DFT results

rev-vdW-DF2 gives the band of the bend of OH bonded to Si (mixed with the Si-O stretch of OH bonded to Si; 2 modes per cell) at the reacting site before the step O-SiMe3* + GaMe3 → O-GaMe2* + SiMe4 (earlier: SiMe3(NMe2) binds at O-H and loses NMe2 as HNMe2) on hydroxylated α-cristobalite SiO2(101) (single silanols, 4.9 OH/nm²) (cell area 1.6 nm²) (remark: not checked against measurements) an IR band intensity per simulation cell (electric field along the surface normal) of 210 km/mol.